Simulation summary

Crystal  Space group  Method  Result
GaSc3B2N6  Cm  PET-OMAD-S (machine-learned potential)  highest Gamma-point phonon wavenumber of the calculated cell 1254 cm^-1
Hf4Sn2SiGeO16  P-4m2  MACE-MPA-0+D3(BJ) (machine-learned potential)  highest Gamma-point phonon wavenumber of the calculated cell 955.4 cm^-1
SrPbHfTiO6  Pmmm  SevenNet-l3i5 (machine-learned potential)  highest Gamma-point phonon wavenumber of the calculated cell 779.6 cm^-1
PdSn4  Ccce  PET-OMat-S (machine-learned potential)  highest Gamma-point phonon wavenumber of the calculated cell 154.1 cm^-1
ScInGa2O6  R3  DFT-PBE  highest Gamma-point phonon wavenumber of the calculated cell 607.9 cm^-1; ΔH_mix relative to ScGaO3 (R3c) and InGaO3 (R3c) 5.267 meV per atom
Na2SrGeS4  I-42m  PET-OMAD-S (machine-learned potential)  highest Gamma-point phonon wavenumber of the calculated cell 367.7 cm^-1
GeSnO4  P2_1  MACE-MPA-0 (machine-learned potential)  highest Gamma-point phonon wavenumber of the calculated cell 821.9 cm^-1
cubic InN  -  DFT-r2SCAN  highest Gamma-point phonon wavenumber of the calculated cell 573.9 cm^-1
ZnTe  F-43m  PBE+D4  highest Gamma-point phonon wavenumber of the calculated cell 183.7 cm^-1
Cu4SO  P-43m  MACE-MPA-0 (machine-learned potential)  highest Gamma-point phonon wavenumber of the calculated cell 461.1 cm^-1
CuAu-ordered Ga2AsP  P-4m2  DFT-PBE  highest Gamma-point phonon wavenumber of the calculated cell 331.5 cm^-1; ΔH_mix relative to GaAs (F-43m) and GaP (F-43m) 9.506 meV per atom
cubic SrF2  Fm-3m  DFT (LDA)  highest Gamma-point phonon wavenumber of the calculated cell 372.8 cm^-1